## epitaxial Fe strained to the in-plane lattice of Au(110)
GGA-PBEsol results
remark: the same calculation in r2SCAN+rVV10 missed its lab check on wetting; two layers have merged into one denser, buckled layer
film growth energy per atom for monolayer 3, referenced to the relaxed bulk metal: -0.20 eV

## epitaxial Os strained to the in-plane lattice of Ag(110)
GGA-PBEsol results
remark: the same calculation in r2SCAN+rVV10 missed its lab check on wetting; two layers have merged into one denser, buckled layer
film growth energy per atom for monolayer 3, referenced to the relaxed bulk metal: 0.82 eV

## epitaxial Pd strained to the in-plane lattice of Al(110)
rev-vdW-DF2 results
remark: the same calculation in r2SCAN+rVV10 missed its lab check on wetting
film growth energy per atom for monolayer 3, referenced to the relaxed bulk metal: 0.06 eV

## pseudomorphic V film on fcc Co(100)
GGA-PBEsol results
remark: the same calculation in r2SCAN+rVV10 missed its lab check on wetting; the program warned about an electronic state
film growth energy per atom for monolayer 3, referenced to the relaxed bulk metal: 0.15 eV
first-layer binding energy per atom with respect to isolated gas-phase atoms (positive if bound): 5.93 eV